Simulation summary

[HSE06] Bi2GeO5 (Cmc2_1, #36): onset of strong absorption (10 per μm) = 5.070 eV, reflectance at 589 nm = 13.93 %, refractive index at 589 nm = 2.191, extinction coefficient at 589 nm = 0.000, refractive index at 193 nm = 2.586, extinction coefficient at 193 nm = 1.451
[r²SCAN] indium orthotantalate (InTaO4) (I4_1md, #109), neutral missing oxygen atom (next to 2 In and 1 Ta), 24-atom simulation cell: onset of strong absorption (10 per μm) = 2.616 eV, reflectance at 589 nm = 18.25 %, refractive index at 589 nm = 2.491, extinction coefficient at 589 nm = 0.000, refractive index at 193 nm = 2.035, extinction coefficient at 193 nm = 1.465
[r2SCAN0] gallium carbide Ga4C3 (C2/m, #12): onset of strong absorption (10 per μm) = 3.940 eV, reflectance at 589 nm = 24.72 %, refractive index at 589 nm = 2.978, extinction coefficient at 589 nm = 0.000, refractive index at 193 nm = 2.949, extinction coefficient at 193 nm = 2.532
[TASK] Mg2AsSb3 (Cmc2_1, #36): onset of strong absorption (10 per μm) = 1.110 eV, reflectance at 589 nm = 26.35 %, refractive index at 589 nm = 2.647, extinction coefficient at 589 nm = 1.037, refractive index at 193 nm = 1.775, extinction coefficient at 193 nm = 2.099
[r²SCAN] Mg2Pb3Se3S2 (Imm2, #44): onset of strong absorption (10 per μm) = 2.216 eV, reflectance at 589 nm = 38.01 %, refractive index at 589 nm = 4.189, extinction coefficient at 589 nm = 0.324, refractive index at 193 nm = 1.461, extinction coefficient at 193 nm = 1.689
[HSE06] CuAgB2C8N8 (F-43m, #216): onset of strong absorption (10 per μm) = 4.876 eV, reflectance at 589 nm = 5.534 %, refractive index at 589 nm = 1.615, extinction coefficient at 589 nm = 0.000, refractive index at 193 nm = 1.708, extinction coefficient at 193 nm = 0.377
[TPSSh] KNaCdSnS4 (C2, #5): onset of strong absorption (10 per μm) = 3.745 eV, reflectance at 589 nm = 14.57 %, refractive index at 589 nm = 2.235, extinction coefficient at 589 nm = 0.000, refractive index at 193 nm = 2.164, extinction coefficient at 193 nm = 1.547
[DSH] CdHfO3 (R-3): onset of strong absorption (10 per μm) = 6.174 eV, reflectance at 589 nm = 9.971 %, refractive index at 589 nm = 1.923, extinction coefficient at 589 nm = 0.000, refractive index at 193 nm = 2.368, extinction coefficient at 193 nm = 0.199